DFT results

OH-terminated m-HfO2(-111) (terminal OH: 2.3 nm⁻², bridging OH: 2.3 nm⁻²), Hf atom (in C5H6HfO; bonded to O and 5 C, and to 3 O of the surface) of the adsorbed product of the step (O)2Hf(C5H5)(NMe2)* + H2O → (O)2Hf(C5H5)(OH)* + HNMe2 (earlier: HfCp(NMe2)3 binds at O-H and loses NMe2 as HNMe2, then the grafted group loses NMe2 as HNMe2 to another O-H), areal coverage of 0.76 per square nanometer | r2SCAN ΔSCF on r2SCAN+rVV10 geometries (remark: its lab check passed, but had no case like this; its calibration, in a metal, may not carry over; the product may have lower forms; less sure for a transition metal in a compound) | Hf 4f7/2 core-electron binding energy (CEBE) from the adsorbate-free substrate's vacuum level on a scale anchored to one measured line 21.16 eV